First-principles data

amorphous indium tin oxide (In:Sn = 5:1 in atomic ratio) with interstitial hydrogen, charge -1, hydroxyl O bonded to Sn at 2.10 Å and In at 2.36 and 2.47 Å, next O at 1.57 Å from H | r2SCAN (remark: a learned potential made the glass; this method's wavenumbers just missed their lab check) | O-H stretching vibration wavenumber without anharmonic correction 2598 cm⁻¹ | O-H bond length 1.023 Å | Bader charge of the hydrogen atom 0.60 e
Ni2Al3(10-11)-Al surface carrying an atomic O adlayer, in-plane cell area 1.21 nm² | RPBE//rev-vdW-DF2 (remark: not checked against measurements; the surface itself rearranges; lies above a mixture of thinner and denser layers in rev-vdW-DF2; may be far too high, as forms that rebuild the surface were set aside) | mean formation energy per adsorbate at 14.1 per nm², against O2(g) -3.83 eV
amorphous InGaZnO_x (In/Ga/Zn molar ratio 2/3/1), Ga atom (neighbours O at 1.84, 1.86 and 1.93 Å; H at 1.58 Å; nearest metal In at 2.90 Å; 1.58 Å from the defect) at an O vacancy with one H 6.0 Å away (charge -1; as H on metal; the missing O was bonded to 1 In and 2 Ga; the metals nearest to the vacant site are In at 2.0 Å, Zn at 2.3 Å, Ga at 2.5 Å, Ga at 3.0 Å and In at 3.1 Å) | HSE06 ΔSCF on r²SCAN geometries (remark: not checked against measurements; a learned potential made the glass; it may ionize in a larger cell; metals trap two of the electrons, and in HSE06 such forms are almost never as stable as charge +1; without the cell's charged background, about 0.2 eV higher per unit of positive charge) | core-electron binding energy shift ΔCEBE of Ga 2p from the Ga mean in the defect-free film 0.11 eV
clean silicon (111) surface with a 2×2 array of adatoms, reaction SiH2Br2(g) → SiH2Br* + Br* (dissociative adsorption; SiH2Br goes to the Si rest atom and Br to the Si adatom) at an adatom and the nearest rest atom (bare Si and bare Si), A = 1.54 nm² per surface cell | r²SCAN+rVV10 | change in activation energy on including ZPE, with the adsorbed state as the initial state -0.03 eV | zero-point correction to E_TS, with the separated reactants as the zero of energy -0.02 eV | ZPE contribution to the adsorption energy of the precursor state before reaction 0.01 eV | zero-point correction to ΔE_rxn, from the separated reactants to the product 0.03 eV
H-rich nitride or polysilazane cluster SiH(NH2)2-H: Si-H bond cleavage by aqueous HF2⁻, 3 added explicit waters, c(etchant) = 1 mol/L, along the associative path | ωB97M-V/SMD//B3LYP-D4 (remark: this method missed its lab check; probably overstates the barrier, as another protonated group would leave first) | gas-phase electronic contribution to ΔG‡ at 25 °C 111.3 kJ/mol | implicit-solvent correction to the activation free energy at 25 °C -17.4 kJ/mol | zero-point vibrational energy (ZPVE) contribution to the Gibbs energy of activation at 25 °C -12.0 kJ/mol | finite-temperature enthalpy correction to the Gibbs free energy barrier (without ZPVE) at 25 °C -2.7 kJ/mol | −TΔS contribution to ΔG‡ at 25 °C 9.1 kJ/mol
rutile (TiO2), iridium dopant on a titanium site, charge +2, spin 3/2, about D2h symmetry, nucleus: Ti with 6 O at 1.93 to 2.06 Å, 3.63 Å from the atom with the most spin, mean of 4 alike | PBEsol on HSE06 geometries (remark: hardly checked against measurements for such a metal) | isotropic hyperfine parameter a for ⁴⁷Ti -0.81 MHz | dipolar hyperfine constant T for ⁴⁷Ti (A∥ = a_iso + 2T) -0.17 MHz
Au [No. 225], substitutional yttrium impurity | r2SCAN | net Bader charge of yttrium 1.84 e | μ(Y) 0 μ_B | Ω_rel 8.6 Å³ | closest Y-Au contact 2.96 Å
initially bare amorphous HfO2, after adsorbing 10.0 HCl per nm², removal of one surface atom as HfCl4(g), 1.20 nm² cell | rev-vdW-DF2//r²SCAN+rVV10 (remark: not checked against measurements; a rebuilt layer, which a real surface needn't reach; an upper bound; one patch of a glass that a learned potential made) | E_removal (easiest site found, any ligands from the surface) 1.81 eV
near-interface O interstitial in the o-Hf0.5Zr0.5O2(100)/a-SiO2 stack, 5.6 Å into the orthorhombic Hf0.5Zr0.5O2 from interface 2, bonded to 2 Hf + 1 O at charge 0, bonded to 2 Hf + 1 Zr at charge -2 | r2SCAN (remark: one site in one model; a metastable level in HSE06; the same calculation in HSE06 missed its lab check) | position of the 0/-1 level above the valence-band top of orthorhombic Hf0.5Zr0.5O2 1.86 eV | position of the -1/-2 level above the valence-band top of orthorhombic Hf0.5Zr0.5O2 1.12 eV
clean In2O3(111) (bixbyite, space group Ia-3), C atom (bonded to H, 2 C and Hf; one of 5 alike) of intact adsorbed HfCp(NMe2)3, adsorbed at a surface density of 0.56 × 10¹⁴ per cm² | r²SCAN ΔSCF on r²SCAN+rVV10 geometries (remark: not checked against measurements; at best metastable, as a reacted form is lower) | carbon 1s core-electron binding energy shift (ΔCEBE) relative to C bonded to H, 2 C and Hf in tris(dimethylamino)cyclopentadienyl hafnium vapor 0.05 eV | initial-state part of the C 1s shift (relative to C bonded to H, 2 C and Hf in gaseous HfCp(NMe2)3) 0.92 eV | final-state effect on the C 1s binding-energy shift with respect to C bonded to H, 2 C and Hf in gaseous cyclopentadienyltris(dimethylamido)hafnium -0.87 eV
Si0.5Ge0.5(100)-p(2×2) (clean, asymmetric-dimer model), S atom (bonded to H and C, and to Si of the surface) of intact adsorbed EtSH, adsorbed at a surface density of 0.82 × 10¹⁴ per cm² | HSE06 ΔSCF on r²SCAN+rVV10 geometries (remark: not checked against measurements; one random arrangement of the alloy) | S 2p3/2 binding energy minus that of S attached to H and C in gaseous CH3CH2SH -0.03 eV
Ca impurity at the coincidence-matched Cu(111)/Ta(110) (bcc) heterointerface, 0.78 nm² of interface per solute atom, supercell with 14:10 surface cells, rotation angle 10.2°, in-plane strains in Ta of 3.1% and -2.7% | PBEsol (remark: not checked against measurements; an idealized interface, with no sites tried inside the Ta) | E_seg at the most favorable segregation site, relative to a substitutional site in bulk Cu (negative if bound) -0.46 eV